HSE06 gives tetragonal La₃SnN₂ (#139) a density of states within about 0.2 eV of the Fermi energy of 0.345 states/eV per atom.
PBEsol predicts that UPt2Ge2 (P4/nmm) has a density of states within about 0.2 eV of the Fermi energy of 1.889 states/eV per atom, a spin polarization P close to the Fermi level of 72.65 % and a largest single-site spin moment (m_max) of 2.079 μB.
r2SCAN predicts that tetragonal UIrGa₅ (#123) (under uniaxial strain of +1.5% in the [100] direction, other dimensions fixed) has a density of states within about 0.2 eV of the Fermi energy of 0.438 states/eV per atom, a strain-induced change in total energy of 3.016 meV/atom and a σ (uniaxial, tension positive) of 3.526 GPa.
HSE06 predicts that tetragonal W₂MoSi₂ (#127) (remark: doubtful) has a density of states within about 0.2 eV of the Fermi energy of 0.371 states/eV per atom.
r2SCAN gives tetragonal Ni₅GaSe₂ (#139) a density of states within about 0.2 eV of the Fermi energy of 0.513 states/eV per atom.
HSE12 predicts that orthorhombic Ta₂Nb₂Ni₅ (#71) (in the Ta₂Nb₂Ir₅ lattice) has a density of states within about 0.2 eV of the Fermi energy of 0.555 states/eV per atom.
MS-B86bl gives rhombohedral AlB₄Sb₃As₂ (#160) (+2.25% strain applied along the [112̄0] axis) (remark: doubtful: the cells may differ in a second way, such as a distortion that only some of them made, so their differences needn't come from the stated change) a density of states within about 0.2 eV of the Fermi energy of 0.231 states/eV per atom.
rev-vdW-DF2 gives tetragonal IrRh₆In (#123) (+1.5% strain applied along the [001] axis) a density of states within about 0.2 eV of the Fermi energy of 0.917 states/eV per atom.
rVV10 gives monoclinic Hf₂ReS₃Se₃ (#8) ((001) biaxial strain, ε = +0.5%) a density of states within about 0.2 eV of the Fermi energy of 0.241 states/eV per atom, a strain-induced change in total energy of 0.317 meV/atom and an average in-plane normal stress (+ tensile, − compressive) of 0.475 GPa.
r2SCAN gives rhombohedral Cs₃In₃P₂ (#166) (in the Cs₃Ag₃P₂ lattice) a density of states within about 0.2 eV of the Fermi energy of 0.888 states/eV per atom.
HSE06 predicts that orthorhombic ZrTaN₂ (#51) has a density of states within about 0.2 eV of the Fermi energy of 0.290 states/eV per atom, an arithmetic mean of the Voigt and Reuss shear moduli of 180.5 GPa, a Young's modulus (Voigt–Reuss–Hill average) of 454.8 GPa, a Poisson's ratio νH in the Hill approximation of 0.260, a polycrystalline longitudinal sound velocity of 7.040 km s⁻¹ and a speed of sound (shear waves, polycrystal) of 4.011 km s⁻¹.
PBEsol gives YbZn (Pm-3m) (on the lattice of YbPt) a density of states within about 0.2 eV of the Fermi energy of 0.408 states/eV per atom and a Fermi velocity averaged over the Fermi surface of 7.564 10⁵ m/s.
LDA predicts that tetragonal MgZrCu (#129) has a density of states within about 0.2 eV of the Fermi energy of 0.475 states/eV per atom.
BLYP gives monoclinic CrHf₂NbN₄ (#12) (in the CrTi₂NbN₄ lattice) a density of states within about 0.2 eV of the Fermi energy of 0.399 states/eV per atom, a spin polarization P close to the Fermi level of 5.59 % and a largest single-site spin moment (m_max) of 1.103 μB.
HSEsol predicts that monoclinic NbMo (#12) has a density of states within about 0.2 eV of the Fermi energy of 0.492 states/eV per atom, an arithmetic mean of the Voigt and Reuss shear moduli of 80.22 GPa, a Young's modulus (Voigt–Reuss–Hill average) of 216.6 GPa, a Poisson's ratio νH in the Hill approximation of 0.350, a polycrystalline longitudinal sound velocity of 5.989 km s⁻¹ and a speed of sound (shear waves, polycrystal) of 2.876 km s⁻¹.
PBEsol predicts that tetragonal YTiPt₆ (#123) has a density of states within about 0.2 eV of the Fermi energy of 0.482 states/eV per atom, an arithmetic mean of the Voigt and Reuss shear moduli of 98.96 GPa, a Young's modulus (Voigt–Reuss–Hill average) of 259.1 GPa, a c11 of 322.9 GPa, a c12 of 175.2 GPa and a c13 of 179.3 GPa.